DFT results

CaCm2Te4 in P2/m by r2SCAN+rVV10 => hole effective mass at 18° from the normal to the ab plane 0.72 m0, m* of holes at 18° from the a-axis 1.0 m0, effective hole mass parallel to b 1.1 m0
Hf2Al in P6_3/mmc by DFT (r2SCAN) => Hf 5d projected DOS at the Fermi level (states/eV per Hf atom) 0.96, Al 3p projected DOS at the Fermi level (states/eV per Al atom) 0.21
TlBe2F5 in C2/c by DFT (r2SCAN) => per-atom electron population of the occupied Tl(6s) states 1.8, occupied Tl 6s band centre relative to the VBM -1.47 eV, per-atom electron population of the occupied Tl(6p) states 0.3, occupied Tl 6p band centre relative to the VBM -2.78 eV, per-atom electron population of the occupied F(2p) states 5.6, occupied F 2p band centre relative to the VBM -3.38 eV
RbCuUS4 in P-1 by DFT (r2SCAN) => nearest-neighbour S–S distance 2.17 Å, shortest Cu–S bond length 2.21 Å, shortest U–S bond length 2.54 Å, shortest Rb–S bond length 3.19 Å
FePt4 in R-3m by DFT (r2SCAN) => g(EF) 0.94 per eV per atom
Zr3Rh5Si2 in P4/mbm by DFT (r2SCAN) => imaginary dielectric function ε2 (interband only) at 0.5 eV 42, imaginary dielectric function ε2 (interband only) at 0.75 eV 34, imaginary dielectric function ε2 (interband only) at 1 eV 27, imaginary dielectric function ε2 (interband only) at 1.25 eV 21, imaginary dielectric function ε2 (interband only) at 1.5 eV 18, imaginary dielectric function ε2 (interband only) at 2 eV 18
Ba3PbZr2O9 in P-3m1 by DFT (r2SCAN) => energy above the ground-state hull 0.0 meV/atom, E_coh 6.10 eV per atom, crystallographic density Dx 6.92 g/cm^3, formation energy E_f calculated with spin–orbit coupling (SOC) -3.025 eV per atom
C7H9BrCuN in C2/c by r2SCAN+rVV10 => effective hole mass along the crystallographic c axis 2.7 m0
Ca2La2MgTi3O12 in P1 by DFT (r2SCAN) => second-order elastic constant C24 -10.9 GPa, second-order elastic constant C25 -2.5 GPa, second-order elastic constant C26 -10.8 GPa, second-order elastic constant C34 -3.6 GPa, second-order elastic constant C35 -0.9 GPa, second-order elastic constant C36 -1.4 GPa
Sr3NiIrO6 in R-3c by r2SCAN+U => energy separation between the spin-up and spin-down valence band maxima 0.29 eV, spin splitting between the conduction band edges 1.75 eV
cubic lead zirconate by hybrid DFT (HSE06) => computed smallest direct gap 3.48 eV, computed electronic band gap Eg with SOC included 3.10 eV, computed direct band gap with SOC 3.10 eV
La3ThPa2N6 in C2/m by DFT (r2SCAN) => g(EF) 0.36 per eV per atom
K3ThU2O9 in P3m1 by r2SCAN+U => formation energy per atom -3.2 eV per atom
CaAg2RuF8 in P2/m by DFT (r2SCAN) => second-order elastic constant C44 16.4 GPa, second-order elastic constant C55 15.5 GPa, second-order elastic constant C66 24.6 GPa, second-order elastic constant C15 -8.9 GPa, second-order elastic constant C25 -3.5 GPa, second-order elastic constant C35 -7.3 GPa
CsCaP3O9 in Pnma by DFT (r2SCAN) => per-atom electron population of the occupied Cs(5p) states 6.0, occupied Cs 5p band centre relative to the VBM -5.46 eV, per-atom electron population of the occupied P(3p) states 1.1, occupied P 3p band centre relative to the VBM -5.27 eV, per-atom electron population of the occupied O(2p) states 5.1, occupied O 2p band centre relative to the VBM -2.54 eV
Ca2Pt5Ge3 in Ibam by DFT (r2SCAN) => imaginary dielectric function ε2 (interband only) at 0.5 eV 87, imaginary dielectric function ε2 (interband only) at 0.75 eV 57, imaginary dielectric function ε2 (interband only) at 1 eV 33, imaginary dielectric function ε2 (interband only) at 1.25 eV 25, imaginary dielectric function ε2 (interband only) at 1.5 eV 20, imaginary dielectric function ε2 (interband only) at 2 eV 15
Ba2OS in R-3m by r2SCAN+rVV10 => electron density-of-states effective mass 1.2 m0, effective density of states in the conduction band at 300 K 3.1e+19 cm^-3, splitting between the lowest and second-lowest conduction bands 2.91 eV, effective mass (holes) 1.2 m0, hole DOS mass mdh 2.5 m0, VB effective density of states at 300 K 1e+20 cm^-3
SrPd6Si4 in P-6m2 by DFT (r2SCAN) => per-atom electron population of the occupied Pd(4d) states 9.3, EF-referenced center of mass of the occupied Pd 4d partial DOS -4.02 eV, per-atom electron population of the occupied Si(3p) states 2.9, EF-referenced center of mass of the occupied Si 3p partial DOS -4.21 eV
Hg2Mo2TeO9 in P21/c by DFT (r2SCAN) => zz component of the Te electric-field-gradient tensor in its principal axis system -50.5 ×10²¹ V/m², electric field gradient asymmetry η at the tellurium nucleus 0.33
ScIrTe in F-43m by DFT (r2SCAN) => formation energy per atom -1.0 eV per atom
HfNbRh6 in P4/mmm by DFT (r2SCAN) => imaginary dielectric function ε2 (interband only) at 3 eV 30, imaginary dielectric function ε2 (interband only) at 5 eV 10
Ta3ReRu in P4/mmm, 99Ru Mössbauer effect by DFT (r2SCAN) => Ru IS vs. Ru metal -0.03 mm/s, signed quadrupole coupling constant (QCC) of Ru -0.30 mm/s, zz component of the Ru electric-field-gradient tensor in its principal axis system -3.84 ×10²¹ V/m², electric field gradient asymmetry η at the ruthenium nucleus 0.00
CrMnP2 in P21/m by DFT (r2SCAN) => maximum ρλ over the transport axes 37.1 ×10⁻¹⁶ Ω m²
V5MoRu4 in P4/mmm by DFT (r2SCAN) => CIELAB lightness L* 82, CIE a* 1, color parameter b* -2, C* 2
Mn7O12 in Im-3 by r2SCAN+U => magnetic moment 1.3 Bohr magnetons per atom
V2CrCoIr2Al2 in P-4m2 by DFT (r2SCAN) => magnetic moment 0.1 Bohr magnetons per atom
Mg3Pd2AuGa3 in P-62m by DFT (r2SCAN) => maximum ρλ over the transport axes 17.5 ×10⁻¹⁶ Ω m²
La6Ge3TeS2 in C2/m by r2SCAN+rVV10 => ωp 1.16 eV, Fermi-surface rms average of vF 3.11 ×10⁵ m/s, λ × ρ0 126 ×10⁻¹⁶ Ω m², plasma frequency along the direction where it is lowest 0.98 eV, Drude plasma energy (maximum over directions) 1.31 eV, ρλ product along the best axis 104 ×10⁻¹⁶ Ω m²
Ni2RhIr in I-4m2, 193Ir Mössbauer effect by DFT (r2SCAN) => Ir IS vs. Ir metal 0.85 mm/s
Zr2Co2Sn in P4/mbm by DFT (r2SCAN) => magnetic moment 0.0 Bohr magnetons per atom
LiMnTeO6 in P312 by DFT (r2SCAN) => CIELAB lightness L* 44, CIE a* 0.00, color parameter b* -12, C* 12
Hf3Zr3MnSn2 in P-62m by DFT (r2SCAN) => Hf 5d projected DOS at the Fermi level (states/eV per Hf atom) 0.99, Zr 4d projected DOS at the Fermi level (states/eV per Zr atom) 0.84, Mn 3d projected DOS at the Fermi level (states/eV per Mn atom) 0.63, Sn 5s projected DOS at the Fermi level (states/eV per Sn atom) 0.010, Sn 5p projected DOS at the Fermi level (states/eV per Sn atom) 0.21